DFT results

We ran optB88-vdW on Ti3W2Si3 (P63/mcm) and found that its density of states within about 0.4 eV of the Fermi level is 0.691 states/eV per atom.
When W2TiRuO8 (Pm) (+1.5% biaxial strain in the (001) plane, other dimensions held) is calculated with DFT (r2SCAN), the density of states within about 0.4 eV of the Fermi level is 0.386 states/eV per atom.
When monoclinic CdMn5Se6 (C2/m) is calculated with DFT (LDA) (remark: not the ground state), the density of states within about 0.4 eV of the Fermi level is 0.695 states/eV per atom, the spin polarisation near the Fermi level is -5.11 % and the largest spin moment on one atom is 3.958 μB.
We ran optB88-vdW on TlTi5S8 (C2/m) (-2.4% biaxial strain in the (001) plane) and found that its density of states within about 0.4 eV of the Fermi level is 0.592 states/eV per atom.
When Be12Ta (I4/mmm) is calculated with DFT (PBE), the density of states within about 0.4 eV of the Fermi level is 0.186 states/eV per atom.
When monoclinic WMo3SeTe7 (Pm) (+0.8% equibiaxial strain in (001)) is calculated with vdW-DF2, the density of states within about 0.4 eV of the Fermi level is 0.353 states/eV per atom.
We ran DFT (r2SCAN) on rhombohedral TaAl5 (R-3c) ([0001] axis strained by +2.25%, remaining dimensions unchanged) and found that its density of states within about 0.4 eV of the Fermi level is 0.274 states/eV per atom.
We ran DFT (PBEsol) on orthorhombic WCr3O8 (Cmmm) (+1.6% equibiaxial strain in (001)) and found that its density of states within about 0.4 eV of the Fermi level is 0.297 states/eV per atom, its spin polarisation near the Fermi level is 69.12 %, its largest spin moment on one atom is 2.488 μB and its mean in-plane stress, positive in tension is 6.204 GPa.
When HfTi3Si4 (Pmc21) is calculated with r²SCAN+rVV10, the density of states within about 0.4 eV of the Fermi level is 0.341 states/eV per atom.
We ran PBE+D3(BJ) on Mo3VS4Se4 (P3m1) (-0.5% biaxial strain in the (0001) plane) and found that its density of states within about 0.4 eV of the Fermi level is 0.146 states/eV per atom, its spin polarisation near the Fermi level is -17.60 %, its largest spin moment on one atom is 0.757 μB, its energy relative to the unstrained cell is 0.712 meV/atom and its mean in-plane stress, positive in tension is -1.209 GPa.
When monoclinic Zr3Nb2O10 (C2/m) is calculated with DFT (PBEsol) (remark: doubtful: the average over energy may be far from the value at the Fermi level itself, and can even change the other way), the density of states within about 0.4 eV of the Fermi level is 0.483 states/eV per atom.
We ran DFT (PBE) on orthorhombic In5AlP6 (Immm) and found that its density of states within about 0.4 eV of the Fermi level is 0.417 states/eV per atom.
We ran DFT (PBEsol) on tetragonal LaIn6 (P4/nbm) ([100] axis strained by +3%, remaining dimensions unchanged) and found that its density of states within about 0.4 eV of the Fermi level is 0.299 states/eV per atom and its uniaxial stress, positive in tension is 2.391 GPa.
When orthorhombic Ru3Rh2NiAl6 (Immm) (under +1.5% shear between [001] and [100]) is calculated with DFT (PBE), the density of states within about 0.4 eV of the Fermi level is 0.247 states/eV per atom, the energy relative to the unstrained cell is 1.006 meV/atom and the shear stress is 1.634 GPa.
We ran DFT (PBEsol) on tetragonal bilayer strontium ruthenate and found that its density of states within about 0.4 eV of the Fermi level is 0.473 states/eV per atom and its spin polarisation near the Fermi level is -14.22 %.
When hexagonal VW2MoSe8 (P-6m2) is calculated with PBE+D3(BJ), the density of states within about 0.4 eV of the Fermi level is 0.172 states/eV per atom, the spin polarisation near the Fermi level is -21.80 % and the largest spin moment on one atom is 0.833 μB.
When hexagonal LaCeLi2Sn2 (P-6m2) (at the lattice parameters of LaCeCu2Sn2) is calculated with DFT (r2SCAN) (remark: doubtful), the density of states within about 0.4 eV of the Fermi level is 0.758 states/eV per atom and the spin polarisation near the Fermi level is 71.79 %.
When WRe3Se3Te5 (P3m1) is calculated with vdW-DF-C09, the density of states within about 0.4 eV of the Fermi level is 0.650 states/eV per atom, the spin polarisation near the Fermi level is 1.87 % and the largest spin moment on one atom is 0.125 μB.
When monoclinic In2NAs (Pm) is calculated with DFT (r2SCAN), the density of states within about 0.4 eV of the Fermi level is 0.097 states/eV per atom.
When monoclinic ReTcB4 (C2/m) (-0.75% equibiaxial strain in (001)) is calculated with DFT (PBEsol), the density of states within about 0.4 eV of the Fermi level is 0.214 states/eV per atom, the energy relative to the unstrained cell is 2.764 meV/atom and the mean in-plane stress, positive in tension is -6.481 GPa.
When monoclinic MnVNP (Cc) is calculated with DFT (LDA) (remark: doubtful: the average over energy may be far from the value at the Fermi level itself, and can even change the other way), the density of states within about 0.4 eV of the Fermi level is 0.759 states/eV per atom.
When gray antimony (Sb) is calculated with r²SCAN+D3(BJ) (remark: doubtful), the density of states within about 0.4 eV of the Fermi level is 0.141 states/eV per atom.
We ran DFT (r2SCAN) on MnPdGe (P-62m) (spins ferromagnetic) and found that its density of states within about 0.4 eV of the Fermi level is 0.398 states/eV per atom, its spin polarisation near the Fermi level is -15.30 % and its largest spin moment on one atom is 3.913 μB.
When orthorhombic Nb8C5N (Cmmm) (-1.5% equibiaxial strain in (010)) is calculated with DFT (LDA), the density of states within about 0.4 eV of the Fermi level is 0.413 states/eV per atom, the energy relative to the unstrained cell is 11.97 meV/atom and the mean in-plane stress, positive in tension is -10.68 GPa.